{"compound": "SrPbSO6", "space_group": "P312", "method": "hybrid DFT (HSE06)", "V/N [Å3/atom]": 13.3}
{"compound": "Al2Zn3Y", "space_group": "No. 191", "method": "optB88-vdW", "V/N [Å3/atom]": 18.0}
{"compound": "Ba2CuO3", "space_group": "Immm", "method": "DFT (PBEsol)", "V/N [Å3/atom]": 16.6}
{"compound": "VIrRhZn", "space_group": "Imm2", "method": "MACE-MPA-0 (machine-learned potential)", "V/N [Å3/atom]": 13.8}
{"compound": "SnLa2BaO6", "space_group": "No. 146", "system": "ε_[0001] = +1.5%, uniaxial", "method": "DFT (r2SCAN)", "V/N [Å3/atom]": 17.0}
{"compound": "AlIn3N3As", "space_group": "No. 156", "method": "PET-OMat-S (machine-learned potential)", "V/N [Å3/atom]": 17.6}
{"compound": "RuWTaTi", "space_group": "No. 99", "method": "MACE-MPA-0 (machine-learned potential)", "V/N [Å3/atom]": 16.0}
{"compound": "Nb2TaB6", "space_group": "No. 166", "method": "hybrid DFT (HSE06)", "V/N [Å3/atom]": 9.1}